First-principles data

According to DFT-r2SCAN, C_O-H complex near the a-Al2O3/a-InGaZnO4 interface (3.5 Å into the a-InGaZnO4 from interface 2) (remark: one site in one model; includes a wider rearrangement of the stack; an unsure charge correction; the passivant doesn't stay bonded at the defect; not checked against measurements) has an E_B, positive when bound, relative to interstitial H 4.7 Å deep in amorphous InGaZnO4, E_F = E_VBM of amorphous InGaZnO4 of -0.92 eV, a binding energy of H relative to interstitial H at 4.7 Å into the amorphous InGaZnO4, positive for bound, E_F at the a-InGaZnO4 midgap of -0.92 eV and a binding energy (positive if bound) relative to interstitial H 4.7 Å into the amorphous InGaZnO4, Fermi level at the CBM of amorphous InGaZnO4 of -0.91 eV.